DFT results

Compound & Symmetry & Case & Functional & Result \\
\hline
TlMn2SnO6 & P1 & Mössbauer hyperfine parameters of 119Sn & r2SCAN meta-GGA & isomer shift against CaSnO3 or SnO2 (Sn) 0.30 mm/s; quadrupole splitting (Sn) -0.53 mm/s; field gradient Vzz (Sn) 6.27 ×10²¹ V/m²; field gradient's asymmetry (Sn) 0.30 \\
NaCeSn2Br8 & P2/m & Mössbauer hyperfine parameters of 119Sn & r2SCAN meta-GGA & isomer shift against CaSnO3 or SnO2 (Sn) 4.21 mm/s; quadrupole splitting (Sn) 0.30 mm/s; field gradient Vzz (Sn) -3.48 ×10²¹ V/m²; field gradient's asymmetry (Sn) 0.58 \\
Sn2BiTe & I41/amd & Mössbauer hyperfine parameters of 119Sn & r²SCAN+rVV10 & isomer shift against CaSnO3 or SnO2 (Sn) 2.96 mm/s; quadrupole splitting (Sn) -0.97 mm/s; field gradient Vzz (Sn) 10.2 ×10²¹ V/m²; field gradient's asymmetry (Sn) 0.96 \\
In5Sn & R32 & Mössbauer hyperfine parameters of 119Sn & r2SCAN meta-GGA & isomer shift against CaSnO3 or SnO2 (Sn) 2.84 mm/s; quadrupole splitting (Sn) 0.04 mm/s \\
Sn2AsSe & R-3m & Mössbauer hyperfine parameters of 119Sn & r²SCAN+rVV10 & isomer shift against CaSnO3 or SnO2 (Sn) 3.01 mm/s; quadrupole splitting (Sn) -0.13 mm/s; field gradient Vzz (Sn) 1.55 ×10²¹ V/m²; field gradient's asymmetry (Sn) 0.00 \\
MnSn2O2Br2 & C2/m & Mössbauer hyperfine parameters of 119Sn & r²SCAN+rVV10 & isomer shift against CaSnO3 or SnO2 (Sn) 3.36 mm/s; quadrupole splitting (Sn) 1.96 mm/s; field gradient Vzz (Sn) -22.7 ×10²¹ V/m²; field gradient's asymmetry (Sn) 0.50 \\
Mg6CoSn2 & P-62m & Mössbauer hyperfine parameters of 119Sn & r2SCAN meta-GGA & isomer shift against CaSnO3 or SnO2 (Sn) 2.14 mm/s; quadrupole splitting (Sn) -1.79 mm/s; field gradient Vzz (Sn) 21.6 ×10²¹ V/m²; field gradient's asymmetry (Sn) 0.00 \\
Ag2SnSe2S & Cmc21 & Mössbauer hyperfine parameters of 119Sn & r²SCAN+rVV10 & isomer shift against CaSnO3 or SnO2 (Sn) 1.68 mm/s; quadrupole splitting (Sn) 1.25 mm/s; field gradient Vzz (Sn) -14.4 ×10²¹ V/m²; field gradient's asymmetry (Sn) 0.54 \\